First-principles data

Compound	Symmetry	Functional	Result
ScMo₄	#87	DFT-r2SCAN	colour parameter L* 81; a* coordinate in CIELAB color space 1; CIELAB b* 2; C*ab 2
NiIr₂Pd	#166	DFT-r2SCAN	absorption cross section per unit volume of a small sphere in water from 400 to 700 nm 10 μm²/μm³; absorption cross section per unit volume of a small sphere in water from 700 to 1350 nm 1.7 μm²/μm³